Simulation summary

formula	functional	remark	reaction energy E_rxn, non-interacting separate adsorbates [eV]
CH₃C(C)C(CH₂)(CH₃)O* → CH₃C(C)C(CH)(CH₃)O* + H* on Ru(0001)	rev-vdW-DF2	not checked against measurements	-0.08
Al(CH₃)F₂* → AlF₂* + CH₃* on Mo(321)	RPBE//rev-vdW-DF2	this method puts whole depositions too far uphill	-0.54